Calculated properties

1. trigonal Pt₁₃Ag₂Au₃B₂ (P31m): DFT (r2SCAN) formation energy from the elements -0.09 eV atom⁻¹
2. orthorhombic Mg₄MnTaN₆ (Fdd2): DFT (r2SCAN) formation energy from the elements -0.99 eV atom⁻¹
3. tetragonal Mo₃GaSi₅ (I4mm): DFT (r2SCAN) formation energy from the elements -0.38 eV atom⁻¹
4. monoclinic NiOsSb₄ (P2₁/c): DFT (r2SCAN) formation energy from the elements -0.08 eV atom⁻¹